DFT results

According to rev-vdW-DF2, scission of surface-bound RhCl(PF3)2 into surface-bound RhCl(PF3) and PF3 on Rh(111) predosed with B to 23.5 atoms/nm² (simulation cell of 1.57 nm² in the surface plane) (remark: this method missed its lab check on clean surfaces' barriers; the surface itself rearranges; a bond is so stretched that an adsorbate may be little more than its pieces; the layer rearranges into a higher form than its reference, and a lower one may exist; it may split as it lands; the layer has a lower arrangement that the search missed; the barrier may be far too high, as the path may not begin at the reactant's lowest pose; the search may have missed a lower arrangement of the layer) has an activation barrier from the adsorbed reactant of 1.05 eV.